First-principles data

When KLi₂FeO₃ (potassium lithium iron oxide) (Cmcm) is calculated with DFT-r2SCAN, the V/N is 12 A^3/atom.
When CaMn₂SnO₆ (calcium manganese tin oxide) (R3) is calculated with r2SCAN+U, the V/N is 12 A^3/atom.